{"compound": "HfTeSCl₂", "space_group": "Cm, No. 8", "method": "r2SCAN+D3(BJ)", "mean electron mass [m_e]": 0.46}
{"compound": "ordered Hg₀.₂₅Zn₀.₇₅Se", "space_group": "P3m1, No. 156", "method": "HISS", "mean electron mass [m_e]": 0.12}
{"compound": "HfTeSe₄", "space_group": "C2/m, No. 12", "method": "r2SCAN+D3(BJ)", "mean electron mass [m_e]": 0.15}
{"compound": "Zn3Cd3SeSTe4", "space_group": "Cm", "method": "PBEsol", "mean electron mass [m_e]": 0.07}
{"compound": "ordered Ga₀.₂Al₀.₈Sb", "space_group": "I4̄m2, No. 119", "method": "TASK", "mean electron mass [m_e]": 0.21}
{"compound": "ScSbSe₂S", "space_group": "Pm, No. 6", "method": "r2SCAN+rVV10", "mean electron mass [m_e]": 0.68}
{"compound": "Ag₃BrI₂", "space_group": "Imm2, No. 44", "method": "HSE06", "mean electron mass [m_e]": 0.23}
{"compound": "Al4SnSiSe2", "space_group": "I-4", "method": "r2SCAN-L", "remark": "doubtful", "mean electron mass [m_e]": 0.38}
{"compound": "Ge₃S₂I₂", "space_group": "C2/m, No. 12", "system": "two-dimensional crystal, 2 ML", "method": "r2SCAN", "mean electron mass [m_e]": 0.15}
{"compound": "CsTiO₆I", "space_group": "C2, No. 5", "method": "LDA", "mean electron mass [m_e]": 0.75}
{"compound": "ZrPt2Se5Te", "space_group": "Cm", "system": "sheet, 3 layers", "method": "r2SCAN+D3(BJ)", "remark": "doubtful", "mean electron mass [m_e]": 0.81}
{"compound": "InBiS", "space_group": "C2/m, No. 12", "method": "rVV10", "remark": "doubtful: the gap is so narrow that the bands may be inverted", "mean electron mass [m_e]": 0.08}
{"compound": "Cs₂CoSeSF", "space_group": "P3m1, No. 156", "method": "PBEsol", "remark": "doubtful: a label or description may not fit the structure that was computed", "mean electron mass [m_e]": 0.80}
{"compound": "K₂SiAsP", "space_group": "Ima2, No. 46", "method": "PBEsol+D3(BJ)", "mean electron mass [m_e]": 0.77}
{"compound": "LaPtI", "space_group": "P3̄m1, No. 164", "method": "r2SCAN+rVV10", "mean electron mass [m_e]": 1.36}
{"compound": "Sr₂LaTaO₆", "space_group": "C2/m, No. 12", "method": "r2SCAN", "mean electron mass [m_e]": 0.80}